Calculated properties

The etch step (*O)SiF3 + HCl(g) + H2O(g) → *OH + H2O(g) + SiClF3(g) (HCl breaking the last Si-O back bond, with H2O as the proton's relay; once the site has reacted with 1 HF) on α-quartz SiO$_2$(0001) with a geminal silanol density of 9.7 nm⁻² (simulation box with 1.44 nm² in-plane area) was studied in HSE06-D3(BJ)//r2SCAN+rVV10 with a CCSD(T) cluster correction (remark: not checked against measurements; a proton is already shared or passed in the adsorbed state), where its co-adsorption energy of both molecules before reaction (negative if bound) equals -0.88 eV.